PtCuBe2 in P4/mmm by r²SCAN → volume 10.6 Å³/atom
monoclinic HfGe2MoTe3O2F16 in C2, monoclinic by HSE06 → calculated bandgap energy 2.76 eV
tetragonal CaHgMo2O8 (101) in I-4, tetragonal by r²SCAN → surface energy 0.63 J/m^2
CoSbO4 in I41md by r2SCAN+U → Young's modulus of elasticity 280 GPa
Fe4NiGa in C2/m by r²SCAN → bulk modulus B 161 GPa
monoclinic NiMo2O7 (001) in P21, monoclinic, on: cation by r2SCAN+U → energy change upon H2O adsorption on a metal or metalloid ion -1.00 eV, energy change upon NH3 adsorption on a metal or metalloid ion -1.40 eV, E_ads(H2O) − E_ads(NH3) on a metal or metalloid ion 0.40 eV
tetragonal La2O2Te in I4/mmm, tetragonal by HSE06 → calculated minimum direct energy gap 3.08 eV, calculated band gap with SOC 2.61 eV
hexagonal CsAgPt3Se4 in P6/mmm, hexagonal by G0W0@r2SCAN (with r2SCAN's spin-orbit coupling added) → calculated lowest direct G₀W₀ quasiparticle gap including SOC 1.70 eV, calculated minimum direct gap minus fundamental gap from G0W0 with spin-orbit coupling 0.38 eV
tetragonal Mg4Sn11Te16 in P4/mmm, tetragonal by r2SCAN+rVV10 → magnetic moment per atom 0.00 μB per atom
tetragonal CaDyRu2Si2 in P4/nmm, tetragonal by r²SCAN (remark: 4f moments left out) → magnetic moment per atom 0.00 μB per atom
hexagonal Ba3Ca4H12Cl2 in P-6, hexagonal by HSE06 → calculated bandgap energy 4.17 eV
tetragonal LaRuIrSi2 (116) in I-4m2, tetragonal by PBEsol → WF 3.82 eV